Computed values

We ran HISS on the MgSc3In2 (10-10) surface (No. 164) (t_film = 8.6 Å) (remark: doubtful: it includes the strain energy of another functional's geometry) and found that its γ_surf is 1.26 J/m².
When the Ga2Ge2O7 (0 1 0) surface (No. 12) (t_film = 12.8 Å) is calculated with SevenNet-0 (machine-learned potential), the γ_surf is 0.70 J/m².
We ran HSE06 hybrid DFT on the Hf2Co2In (1 0 0) surface (No. 127) (t_film = 3.5 Å) (remark: doubtful: it includes the strain energy of another functional's geometry) and found that its γ_surf is 1.92 J/m².
When the (110) surface of MgAu2Sn (Fm-3m) (7.1 Å film) is calculated with DFT (PBEsol), the γ_surf is 0.63 J/m².
We ran DFT (PBEsol) on the (101) surface of Fe5Co4Pd (P4/m) (10.4 Å film) and found that its γ_surf is 2.63 J/m².
We ran r2SCAN+SOC on the ScOsGe (10-10) surface (No. 189) (t_film = 18.0 Å) (remark: doubtful: it includes the strain energy of another functional's geometry) and found that its γ_surf is 2.24 J/m².
We ran r2SCAN+SOC on the V2W (10-10) surface (No. 194) (t_film = 12.7 Å) and found that its γ_surf is 3.14 J/m².
When the ordered Mg0.5Cd0.5S0.75Se0.25 (0 1 0) surface (No. 8) (t_film = 6.2 Å) is calculated with r2SCAN meta-GGA, the γ_surf is 0.52 J/m².
When the (10-10) surface of Au2Cu3In (P-62m) (8.5 Å film) is calculated with r2SCAN meta-GGA, the γ_surf is 1.04 J/m².
We ran r2SCAN+rVV10 on the Y2Cr2CSi2 (1 0 0) surface (No. 12) (t_film = 4.3 Å) (remark: doubtful: it includes the strain energy of another functional's geometry) and found that its γ_surf is 2.18 J/m².
We ran r2SCAN meta-GGA on the Ti6PtTe2 (10-10) surface (No. 189) (t_film = 12.5 Å) and found that its γ_surf is 1.34 J/m².
We ran optPBE-vdW on the ordered Ga0.8Al0.2P0.6Sb0.4 (0 1 0) surface (No. 8) (t_film = 8.1 Å) (remark: doubtful: it includes the strain energy of another functional's geometry) and found that its γ_surf is 0.67 J/m².
When the SrYSe2F (1 0 1) surface (No. 129) (t_film = 7.8 Å) is calculated with DFT (PBEsol), the γ_surf is 0.59 J/m².
We ran DFT (PBEsol) on the (10-11) surface of MgCoO3 (R-3) (8.1 Å film) and found that its γ_surf is 1.80 J/m².
When the CaHgI2 (11-20) surface (No. 166) (t_film = 11.0 Å) is calculated with N12 (remark: doubtful: it includes the strain energy of another functional's geometry), the γ_surf is 0.12 J/m².
We ran HSE06 hybrid DFT on the (100) surface of Zr3FeCu (C2/m) (7.8 Å film) (remark: doubtful: it includes the strain energy of another functional's geometry) and found that its γ_surf is 1.78 J/m².
When the (110) surface of CsVSe3 (C2221) (6.5 Å film) is calculated with HISS (remark: doubtful: it includes the strain energy of another functional's geometry), the γ_surf is 0.11 J/m².
When the (001) surface of CoSe2 (C2/m) (8.0 Å film) is calculated with r2SCAN meta-GGA, the γ_surf is 0.82 J/m².
When the Au3Cu (1 0 0) surface (No. 59) (t_film = 11.6 Å) is calculated with HSE12s (remark: doubtful: it includes the strain energy of another functional's geometry), the γ_surf is 0.84 J/m².
We ran r2SCAN meta-GGA on the RuIr (1 1 0) surface (No. 141) (t_film = 9.4 Å) and found that its γ_surf is 3.18 J/m².
We ran BEEF-vdW on the Ag2Cu7 (11-20) surface (No. 162) (t_film = 9.1 Å) (remark: doubtful: it includes the strain energy of another functional's geometry) and found that its γ_surf is 1.14 J/m².
We ran r2SCAN meta-GGA on the (100) surface of CaPdAgSi2 (I-4m2) (6.3 Å film) and found that its γ_surf is 1.19 J/m².
When the (11-20) surface of cesium hexafluoroaurate(V) (No. 166) (t_film = 4.0 Å) is calculated with HSE06 hybrid DFT, the γ_surf is 0.07 J/m².
We ran vdW-DF2 on the Ta5Ru6Cu (0 0 1) surface (No. 71) (t_film = 6.6 Å) (remark: doubtful: it includes the strain energy of another functional's geometry) and found that its γ_surf is 1.93 J/m².
We ran DFT (PBEsol) on the ordered PdIn0.75Al0.25 (1 1 0) surface (No. 123) (t_film = 8.9 Å) and found that its γ_surf is 1.04 J/m².
When the TiPt2Cu (1 0 0) surface (No. 139) (t_film = 3.9 Å) is calculated with EAM (force field), the γ_surf is 2.22 J/m².
We ran r2SCAN meta-GGA on the CdSiN2 (0 1 0) surface (No. 33) (t_film = 6.7 Å) and found that its γ_surf is 1.89 J/m².
We ran HSE06 hybrid DFT on the W2Pt4Ni3 (1 0 0) surface (No. 12) (t_film = 8.1 Å) (remark: doubtful: it includes the strain energy of another functional's geometry) and found that its γ_surf is 3.10 J/m².
When the CaCu2O3 (1 0 0) surface (No. 59) (t_film = 8.1 Å) is calculated with PBEsol+U (remark: doubtful: it includes the strain energy of another functional's geometry), the γ_surf is 0.61 J/m².
We ran r2SCAN meta-GGA on the CaSc4Zn5 (1 1 0) surface (No. 123) (t_film = 7.1 Å) and found that its γ_surf is 1.25 J/m².
When the BaSc2As2 (1 0 0) surface (No. 139) (t_film = 8.8 Å) is calculated with DFT (PBEsol), the γ_surf is 1.05 J/m².
We ran HSE06 hybrid DFT on the Mg5In (1 0 0) surface (No. 38) (t_film = 6.5 Å) (remark: doubtful: it includes the strain energy of another functional's geometry) and found that its γ_surf is 0.72 J/m².